Computed values

| Compound | Space group | Functional | Result |
|---|---|---|---|
| ScLiAs2O7 | C2 | HSE06 | calculated E_gap 5.90 eV |
| Cs2LiMoCl6 | Imm2 | r2SCAN+U+rVV10 | V/N 27.4 A^3/atom |